DFT results

When orthorhombic Hf2Co4Si3Ge (Amm2) is calculated with PET-OMat-S (machine-learned potential) (remark: without LO-TO splitting), the highest zone-center phonon is 493 cm-1.
We ran MN12-SX on antifluorite Mg2Ge (Fm-3m) (+1% biaxial strain in the (111) plane) and found that its calculated smallest direct gap is 1.010 eV. Experiment gives unstrained Mg2Ge (antifluorite, Fm-3m) a smallest direct gap of 1.64 eV (E0 transition at k = 0, tentative assignment, electroreflectance).
When tetragonal Pd3Y2Zn (P4/mmm) ((001)-plane biaxial strain: +2%) is calculated with SG4 (remark: doubtful: the k-mesh, or the interpolation on it, may be too coarse), the density of states within about 0.2 eV of the Fermi level is 0.505 states/eV per atom, the energy relative to the unstrained cell is 7.184 meV/atom and the mean in-plane stress, positive in tension is 3.084 GPa.
We ran DFT (PBEsol) on orthorhombic GeSi5C5Sn (Pmm2) and found that its formation energy is 0.2 eV/atom.
We ran PBE0-1/3 on LiGeNO (Pmmn) (on the lattice of LiSnNO) and found that its calculated smallest direct gap is 3.180 eV.
We ran SevenNet-l3i5+D3(BJ) (machine-learned potential) on ScO2 (C2/m) (+2.4% biaxial strain in the (001) plane, other dimensions held) and found that its energy relative to the unstrained cell is 13.74 meV/atom and its mean in-plane stress, positive in tension is 8.202 GPa.
When monoclinic ordered WGe0.75Si1.25 (Cm) ((010)-plane biaxial strain: +2.4%) is calculated with PET-MAD-S 1.6 (machine-learned potential), the energy relative to the unstrained cell is 22.52 meV/atom and the mean in-plane stress, positive in tension is 10.42 GPa.
When stannite copper cadmium germanium selenide (+2.4% axial strain in the [110] direction) is calculated with r2SCAN meta-GGA, the energy relative to the unstrained cell is 2.813 meV/atom and the uniaxial stress, positive in tension is 1.668 GPa.
We ran r2SCAN meta-GGA on rhombohedral Ta5C3P2 (R-3m) (+3% axial strain in the [0001] direction) and found that its mean transverse strain is -0.994 %.
We ran HSE06+D3 on rhombohedral LaFCl2 (R3m) (pressurized to 8 GPa) and found that its hole mass (harmonic mean over directions) is 0.821 m_e.
We ran MEAM (force field) on MnFeCo6 (Cmmm) and found that its volume is 11 Å³/atom.
We ran rVV10 on tetragonal AlIn2Mn5 (I4/mmm) and found that its elastic constant C13 is 95.13 GPa, its elastic constant C33 is 154.3 GPa, its elastic constant C44 is 84.33 GPa, its largest spin moment on one atom is 2.393 μB, its magnetocrystalline anisotropy (positive for an easy axis) is 0.082 meV/atom and its magnetocrystalline anisotropy per volume (positive for an easy axis) is 0.895 MJ/m³.